First-principles data

According to r2SCAN, a Zn atom (bonded to 4 O; 3.26 Å from the defect) at an O vacancy (charge 0; the missing O was bonded to 4 Zn; nearest metals Zn at 1.7 Å, Zn at 1.8 Å, Zn at 2.0 Å, Zn at 3.1 Å and Zn at 3.3 Å) in amorphous GaZnO_x (Ga/Zn = 1/2) (remark: such values missed their lab check; a learned potential made the glass) has a QCC C_Q for Zn-67 of -10.2 MHz and a η (EFG) of 0.56.
According to r2SCAN, a Zn atom (bonded to 4 O; 2.41 Å from the defect) at an O vacancy holding two H (charge +2; as one H on metal and a hydroxyl; the missing O was bonded to 2 In and 2 Zn; nearest metals In at 2.1 Å, Zn at 2.1 Å, Zn at 2.4 Å, In at 2.8 Å and Zn at 3.0 Å) in amorphous InZnO_x (In/Zn = 1/2) (remark: such values missed their lab check; a learned potential made the glass; the sign means little, as η is near 1) has a QCC C_Q for Zn-67 of -20.4 MHz and a η (EFG) of 0.94.
According to LAK on r2SCAN geometries, a Zn atom (bonded to 4 O; 3.51 Å from the defect) at an O vacancy with one H 2.5 Å away (charge -1; as H on metal; the missing O was bonded to 1 In and 3 Zn; the metals nearest to the vacant site are Zn at 1.5 Å, Zn at 1.7 Å, In at 2.1 Å, Zn at 2.1 Å and Zn at 3.1 Å) in amorphous InZnO_x (In/Zn = 1/3) (remark: such values missed their lab check; a learned potential made the glass; it may ionize in a larger cell; metals trap two of the electrons, and in HSE06 such forms are almost never as stable as charge +1) has a QCC C_Q for Zn-67 of 19.9 MHz.
According to r2SCAN, a Zn atom (with a share of the trapped electrons; neighbours O at 1.95, 2.03 and 2.05 Å; nearest metal Ga at 2.41 Å; 2.92 Å from the defect) at an O vacancy holding one H (charge -1; as H on metal; the missing O was bonded to 2 Ga and 2 Zn; nearest metals Zn at 1.3 Å, Ga at 1.9 Å, Ga at 2.4 Å, Zn at 2.5 Å and Zn at 2.9 Å) in amorphous In-Ga-Zn oxide (In:Ga:Zn = 1:1:4) (remark: such values missed their lab check; a learned potential made the glass; metals trap two of the electrons, and in HSE06 such forms are almost never as stable as charge +1) has a QCC C_Q for Zn-67 of 25.4 MHz and a η (EFG) of 0.32.
At the HSE06 on r2SCAN geometries level, a Zn atom (bonded to 4 O at 1.97 to 2.01 Å) in amorphous InZnO_x (In/Zn = 2/1) (no defects, quench #6) (remark: such values missed their lab check; a learned potential made the glass) shows a QCC C_Q for Zn-67 of -16.5 MHz.
According to r2SCAN, a Zn atom (bonded to 4 O at 1.94 to 2.02 Å) in amorphous GaZnO_x (Ga/Zn = 2/1) (no defects, quench #4) (remark: such values missed their lab check; a learned potential made the glass) has a QCC C_Q for Zn-67 of 18.8 MHz and a η (EFG) of 0.57.
According to LAK on r2SCAN geometries, a Zn atom (neighbours O at 1.87, 1.94 and 2.01 Å; H at 1.62 Å; nearest metal Zn at 2.70 Å; 1.62 Å from the defect) at an O vacancy holding two H (charge 0; as two H on metals; the missing O was bonded to 2 In and 1 Zn; nearest metals Zn at 2.0 Å, In at 2.1 Å, Zn at 2.9 Å, In at 3.1 Å and Zn at 3.4 Å) in amorphous 2:1:2 indium-gallium-zinc oxide (remark: such values missed their lab check; a learned potential made the glass; includes a lasting rearrangement of the glass) has a QCC C_Q for Zn-67 of 12.2 MHz and a η (EFG) of 0.22.
At the r2SCAN level, a Zn atom (bonded to 4 O; 3.39 Å from the defect) at an O vacancy holding one H (charge -1; as H on metal; the missing O was bonded to 2 In and 1 Ga; nearest metals In at 1.9 Å, In at 2.1 Å, Ga at 2.4 Å, Ga at 3.3 Å and Ga at 3.4 Å) in amorphous 3:2:1 indium-gallium-zinc oxide (remark: such values missed their lab check; a learned potential made the glass; it may ionize in a larger cell; metals trap two of the electrons, and in HSE06 such forms are almost never as stable as charge +1) shows a QCC C_Q for Zn-67 of 7.6 MHz and a η (EFG) of 0.28.
At the HSE06 on r2SCAN geometries level, a Zn atom (bonded to 4 O; to 3 O without the defect; 2.50 Å from the defect) at interstitial H (charge -1; as a hydroxyl; nearest metals Zn at 2.5 Å, Zn at 2.5 Å, Zn at 2.6 Å, Zn at 2.6 Å and Zn at 2.9 Å) in amorphous Ga-Zn oxide (Ga:Zn = 1:5) (remark: such values missed their lab check; a learned potential made the glass; it may ionize in a larger cell; metals trap two of the electrons, and in HSE06 such forms are almost never as stable as charge +1; includes a lasting rearrangement of the glass) shows a QCC C_Q for Zn-67 of 19.7 MHz.
At the HSE06 on r2SCAN geometries level, a Zn atom (bonded to 4 O; to 5 O without the defect; 2.35 Å from the defect) at interstitial H (charge +1; as a hydroxyl; nearest metals Zn at 2.3 Å, Zn at 2.4 Å, Zn at 2.4 Å, Zn at 2.6 Å and Ga at 3.6 Å) in amorphous GaZnO_x (Ga/Zn = 1/1) (remark: such values missed their lab check; a learned potential made the glass) shows a QCC C_Q for Zn-67 of -10.5 MHz.
According to r2SCAN, a Zn atom (bonded to 4 O; 3.66 Å from the defect) at an O vacancy with one H 2.5 Å away (charge -1; as H on metal; the missing O was bonded to 3 In; the metals nearest to the vacant site are In at 1.9 Å, In at 2.2 Å, In at 2.4 Å, In at 2.5 Å and Ga at 3.6 Å) in amorphous 5:1:6 indium-gallium-zinc oxide (remark: such values missed their lab check; a learned potential made the glass; it may ionize in a larger cell; metals trap two of the electrons, and in HSE06 such forms are almost never as stable as charge +1; includes a lasting rearrangement of the glass) has a QCC C_Q for Zn-67 of 14.5 MHz and a η (EFG) of 0.86.
According to LAK on r2SCAN geometries, a Zn atom (bonded to 4 O; 2.62 Å from the defect) at an O vacancy holding two H (charge +2; as one H on metal and a hydroxyl; the missing O was bonded to 4 Zn; nearest metals Zn at 1.8 Å, Zn at 2.1 Å, Zn at 2.7 Å, Zn at 2.9 Å and Ga at 3.5 Å) in amorphous In-Ga-Zn oxide (In:Ga:Zn = 1:3:6) (remark: such values missed their lab check; a learned potential made the glass) has a QCC C_Q for Zn-67 of -37.3 MHz.